{"compound": "rhombohedral GaAl3AsSb3", "space_group": "R3m", "system": "ε_[1-100] = +3%, uniaxial", "method": "DFT (r2SCAN)", "strain energy [meV/atom]": 6.969, "tension-positive uniaxial stress [GPa]": 2.697}
{"compound": "monoclinic In2Ga2TeSeS2", "space_group": "Cm", "method": "rVV10", "Hill-averaged shear modulus GH [GPa]": 13.75, "Young's modulus (Voigt–Reuss–Hill average) [GPa]": 35.32, "highest Γ-point phonon frequency of the simulation cell [cm^-1]": 297.1, "ΔH_mix relative to Ga4TeSeS2 (Cm) and In4TeSeS2 (Cm) [meV/atom]": 8.498, "Hill-averaged Poisson ratio": 0.284}
{"compound": "TlSbF6", "space_group": "C2/m", "system": "+1% biaxial strain in the (001) plane", "method": "DFT (PBEsol)", "lowest zone-centre optic mode frequency (negative when imaginary) [cm^-1]": 21.37, "average high-frequency dielectric constant": 2.248, "isotropically averaged refractive index n(λ → ∞)": 1.499}
{"compound": "monoclinic Ga2Al2N3Sb", "space_group": "C2", "method": "PET-OMAD-S (machine-learned potential)", "ΔEf [eV/atom]": -0.40}